Simulation summary

With DFT-r2SCAN, we obtain for Li2Zn3F8 (P4332) a net magnetic moment μ of 0.00 μ_B/atom.
Calculations on CuPO4 (C2/c) with Boltzmann equation in r²SCAN+U yield a κC/(κP + κC) at room temperature (r2SCAN+U phonon BTE) of 1.90 %, a ratio of maximum to minimum directional lattice thermal conductivity at room temperature from the Boltzmann transport equation with r2SCAN+U of 2.49, a lattice thermal conductivity along the least conductive direction at room temperature (BTE, r2SCAN+U) of 8.46 W/(m K), a mean phonon Γ/ω (r2SCAN+U, 300 K) of 1.2 % and an average lattice thermal conductivity at room temperature (r2SCAN+U) of 14.22 W/(m K).
Calculations on Sc5Si2Se2 (Cmce) with DFT-r2SCAN yield a TDDFT absorption depth at 30.4 nm of 9.3 nm, a TDDFT absorption depth at 58.4 nm of 45.6 nm, a TDDFT reflectance at 30.4 nm of 2.13 %, a TDDFT reflectance at 58.4 nm of 3.9 % and an α⁻¹(30.4 nm)/α⁻¹(58.4 nm) of 0.204.
Calculations on a molybdenum triboride(01-15) slab (R-3m) with DFT-r2SCAN yield an electron work function of 4.21 eV.
With Boltzmann equation in r²SCAN, we obtain for MgNiGe2O6 (R3) (temperature: 300, grain: 50) (remark: without scattering by spins) a directionally averaged lattice thermal conductivity κL at room temperature from the r2SCAN phonon BTE of 16.16 W/(m K), a lattice thermal conductivity along the least conductive direction at room temperature (BTE, r2SCAN) of 14.86 W/(m K), a lattice thermal conductivity anisotropy ratio κ_max/κ_min at room temperature (BTE, r2SCAN) of 1.13 and an average lattice thermal conductivity at room temperature for a grain size of 50 nm (r2SCAN) of 6.9 W/(m K).
With DFT-r2SCAN, we obtain for the (110) surface of Li2CuSn (F-43m) a surface energy per unit area of 0.85 J m⁻².
With r²SCAN with the gap of HSE06, with independent particles, we obtain for GeSiO4 (P3121) a largest principal value of the long-wavelength refractive index n∞ of 1.60 and a single-oscillator energy E0 of 13.4 eV.
With DFT-r2SCAN, we obtain for Li2Pt3Ge (R-3m) a calculated VBM–CBM gap of 0.00 eV.
Calculations on Mn4GaAl5 (P4/mmm) with r²SCAN, from the optical spectrum yield a plasma frequency ωp of the free electrons of 3.89 eV.
Calculations on NdIr2P2 (P4/nmm) with DFT-r2SCAN yield a mean atomic volume of 16.6 Å³/atom.
With DFT-PBEsol, we obtain for Sc4CP2 (Pbam) a mean atomic volume of 17.4 Å³/atom.
Calculations on NbMoO4 (Cmmm) (double counting: fixed, bands: r2scan, kelvin: 600) with r²SCAN+DMFT at 600 K with a fixed double counting, paramagnetic, with an assumed rate for phonons (remark: with mostly assumed scattering) yield a paramagnetic-state electrical resistivity at 600 K from dynamical mean-field theory of 346 μΩ-cm and a Seebeck coefficient S of the paramagnetic phase at T = 600 K from DMFT of -54.7 μV K⁻¹.
With r²SCAN+rVV10, we obtain for GeTa2O6 (C2/c) an E_form of -2.73 eV/atom.
Calculations on Fe5GaAl2 (I4/mmm) (ISPIN = 1) with DFT-r2SCAN yield an E_form of 0.24 eV/atom.
With r²SCAN+U, we obtain for ZnCoF6 (R-3) a MFP above which phonons contribute half of κL at room temperature from the Boltzmann transport equation with r²SCAN+U of 20.2 nm and a four-phonon contribution to the total scattering rate of heat-carrying phonons at room temperature (BTE, r2SCAN+U) of 9.6 %.
With DFT-r2SCAN, we obtain for an Ag2GaAlTe4(121) slab (I-4) a surface energy per unit area of 0.40 J m⁻².
Calculations on SrCaZn3 (Cmcm) with DFT-r2SCAN yield a ρ(300 K) for 8 nm × 8 nm wire from r2SCAN of 28.9 μΩ-cm.
With DFT-r2SCAN, we obtain for Heusler LaCu2In a shear modulus of elasticity of 24 GPa and an E-modulus of 65 GPa.
Calculations on Cd2ZnSe3 (Imm2) with HSEsol (remark: without LO-TO splitting) yield a highest-frequency Γ mode without LO–TO splitting of 217 cm-1.
Calculations on a CaNbO3(110) slab (Pnma) with DFT-PBEsol yield a surface energy per unit area of 1.39 J m⁻².
Calculations on Sc3InS6 (R3) with DFT-HSE06 yield a calculated VBM–CBM gap of 2.40 eV.
With phonons alone in r²SCAN, at 300 K, we obtain for V4InAlC2 (P-6m2) a r2SCAN electron mean free path at room temperature of 5.4 nm.
Calculations on μ-Nb6Co7 (R-3m) with r²SCAN+rVV10 yield a bulk modulus B0 of 206 GPa.
With phonons at Γ and the response to a field (r²SCAN+rVV10), we obtain for In2Te2S (Cc) (temperature: 600, bands: hse06, carriers: electrons, doping: 19) an AMSET input static dielectric constant ε0 of 12.3 and a ħω_po of 18 meV.